A (100)-oriented surface of Ge3LaOs (I4mm, no. 107) (d_slab = 4.4 Å) was studied in r2SCAN+D3(BJ), where its γ_surf equals 1.43 J/m^2. Co4MnNi4 (I4/mmm, no. 139) was studied in hybrid DFT (HSE06), where its DOS within ~0.2 eV of EF equals 0.305 states/eV per atom, its spin polarization near the Fermi level equals -35.61 % and its largest on-site spin moment equals 3.788 μ_B. Within HSEsol, the (100) surface of RbMgMnCl6 (C2) (13.0 Å film) is found to have an E_vac − E_CBM of 6.10 eV. Within DFT-PBEsol, a neutral Ni-on-Nb antisite in NbNi2 (I4/mmm) (27-atom cell, Ni-rich) is found to have an E_f of 0.23 eV. LaAuZn2Si (Imm2) was studied in DFT-PBEsol, where its calculated energy gap equals 0.00 eV. AuBr4Cl2CuKRb (I-4m2, no. 119) was studied in r2SCANh (remark: doubtful: it includes the strain energy of another functional's geometry), where its alloy formation enthalpy from the I4/mmm parent compounds Rb2CuAuCl2Br4 and K2CuAuCl2Br4 equals 0.053 meV/atom. CdCuSi2P4 (I-4) was studied in PET-OMAD-S (machine-learned potential), where its Hill shear modulus equals 29.38 GPa, its polycrystalline Young's modulus (Hill) equals 79.39 GPa, its largest normal-mode wavenumber at the simulation cell's Brillouin-zone center equals 472.1 cm-1, its alloy formation enthalpy from the I-42d parent compounds CuSiP2 and CdSiP2 equals 27.25 meV/atom, its Voigt-Reuss-Hill Poisson ratio ν_VRH equals 0.351 and its isotropic aggregate VP equals 5.751 km/s. Within DFT-PBEsol, a neutral Ga monovacancy (next to 2 Ga and 8 Ti) in Ga3Ti5 (C2/c, no. 15) (32-atom host supercell, Ga-rich regime) (remark: doubtful: it relaxed to a cell whose proportions differ from the given one's by over 8%) is found to have an E_f of 2.90 eV.